Simulation summary

La-Ni-Zn compound La2Ni5Zn2 (space group No. 166) by r2SCAN → bandwidth of hyperbolic dispersion 0.00 eV, average interband contribution to Im(ε) in the 800–2500 nm range 53
Sn2SeS3 (space group Pmn21) by r²SCAN + spin-orbit coupling → valence-band spin splitting Δ_v 4 meV, conduction-electron spin splitting 15 meV, k-linear conduction-band spin-splitting coefficient 0.32 eV Å
RbReH2Cl8 (space group No. 2) by r²SCAN+rVV10 → electron occupation of the 3p subshell per chlorine atom 5.3, occupied Cl 3p band center relative to the valence band maximum -2.81 eV
Rb2Sr2NpS6 (space group C2/m) by r²SCAN+rVV10 → average Bader charge of Rb 0.82 e, average Bader charge of Sr 1.52 e, average Bader charge of Np 2.05 e, average Bader charge of S -1.12 e
La-Pt-Ga compound La3PtGa10 (space group No. 47) by r2SCAN → electron occupation of the 4s subshell per gallium atom 1.0, Ga 4s-band center vs. E_F (occupied states) -6.87 eV, electron occupation of the 4p subshell per gallium atom 2.1, Ga 4p-band center vs. E_F (occupied states) -3.13 eV
Hf-Ti-Rh compound Hf4TiRh3 (space group No. 47) by r2SCAN → electric field gradient V_zz at Ti -3.70 ×10²¹ V/m², Ti quadrupolar asymmetry parameter η_Q 0.18, Ti quadrupolar coupling constant C_Q (absolute value) 22.1 MHz, highest nuclear quadrupole resonance frequency of titanium 4.71 MHz
Eu2Cu6P5 (europium copper phosphide) (space group No. 139) by r2SCAN → average interband contribution to Im(ε) in the 800–2500 nm range 20
YMnCrO5 (space group P21/c) by r²SCAN+U → hole eff. mass (18° from [101]) 2.6 m0, m_h* along b 2.8 m0, hole eff. mass (4° from [10−1]) 2.8 m0
TlBa2BiS5 (thallium barium bismuth sulfide) (space group No. 36) by r²SCAN+rVV10 → CBM effective mass 0.24 m0
Hf6FeSi2 (hafnium iron silicide) (space group No. 189) by r2SCAN → Fe local moment 1.81 μB
Ni7Pd2As2 (nickel palladium arsenide) (space group No. 2) by r2SCAN → volume 12.2 Å³/atom
Sr3Pd8Zn (space group R3m) by r2SCAN → partial DOS of Sr 4d states at E_F per eV and Sr atom 0.37, partial DOS of Pd 4d states at E_F per eV and Pd atom 0.63, partial DOS of Zn 3d states at E_F per eV and Zn atom 0.004
Sr-Al compound Sr2Al3 (space group No. 43) by r2SCAN (remark: metallic, and in good metals electrons carry most of the heat) → electronic thermal conductivity κ_e at 300 K estimated using the Wiedemann-Franz law 5.1 W/(m·K), ratio of bulk to shear moduli (K/G) 1.67, longitudinal speed of sound 4.79 km/s, v_t 2.76 km/s, average sound velocity 3.06 km/s, Debye temperature θ_D 301 K, κ_ph,min 0.62 W/(m·K)
C16H13ClOS (space group No. 9) by HSE06 → calculated E_gap 2.47 eV
CH7F5N4Zr (space group Pnma) by r²SCAN+rVV10 → ΔH_f -1.49 eV/atom
BaMg4Si3 (space group P4/mmm) by r2SCAN → electric field gradient V_zz at Ba 7.95 ×10²¹ V/m², Ba quadrupolar asymmetry parameter η_Q 0.00, Ba quadrupolar coupling constant C_Q (absolute value) 45.4 MHz, highest nuclear quadrupole resonance frequency of barium 22.7 MHz, electric field gradient V_zz at Mg 0.25 ×10²¹ V/m², Mg quadrupolar asymmetry parameter η_Q 0.52
NaLa2PaN4 (sodium lanthanum protactinium nitride) (space group No. 42) by r2SCAN → energy separation ΔE to the next valence band 0.04 eV
Zr2Mn3Ru (space group P63/mmc) by r2SCAN → Mn quadrupolar coupling constant C_Q (absolute value) 18.6 MHz, highest nuclear quadrupole resonance frequency of manganese 5.30 MHz, electric field gradient V_zz at Ru -1.62 ×10²¹ V/m², Ru quadrupolar asymmetry parameter η_Q 0.09, Ru quadrupolar coupling constant C_Q (absolute value) 18.0 MHz, highest nuclear quadrupole resonance frequency of ruthenium 5.39 MHz
LiCoBr3 (lithium cobalt bromide) (space group No. 40) by r²SCAN+U+rVV10 → electron m* (∥ c) 4.3 m0, electron effective mass along a 26 m0
MnFeGa (space group I4mm) by r2SCAN → electric field gradient V_zz at Mn -0.14 ×10²¹ V/m², Mn quadrupolar asymmetry parameter η_Q 0.00, Mn quadrupolar coupling constant C_Q (absolute value) 1.15 MHz, highest nuclear quadrupole resonance frequency of manganese 0.346 MHz, electric field gradient V_zz at Fe 2.21 ×10²¹ V/m², Fe quadrupolar asymmetry parameter η_Q 0.00
Lu3Cu4Ge4 (lutetium copper germanide) (space group No. 71) by r2SCAN → bare conduction-electron plasma energy E_p 3.31 eV, minimum principal-axis bare plasma energy ħω_p,min 2.65 eV, lowest plasmon energy 16.31 eV, solar energy absorption of an opaque layer 51 %, visible light transmittance of a 10 nm film 26 %, bandwidth of hyperbolic dispersion 0.00 eV
Co6Ni8Pt (space group R-3) by r2SCAN → electric field gradient V_zz at Co 2.63 ×10²¹ V/m², Co quadrupolar asymmetry parameter η_Q 0.30, Co quadrupolar coupling constant C_Q (absolute value) 26.7 MHz, highest nuclear quadrupole resonance frequency of cobalt 5.66 MHz
FeSnF6 (iron tin fluoride) (space group No. 2) by HSE06 → calculated E_gap 2.51 eV
C8H10O8P2U (space group No. 14) by r²SCAN+rVV10 → electric field gradient V_zz at U 90.5 ×10²¹ V/m², U quadrupolar asymmetry parameter η_Q 0.13, electric field gradient V_zz at P 3.64 ×10²¹ V/m², P quadrupolar asymmetry parameter η_Q 0.87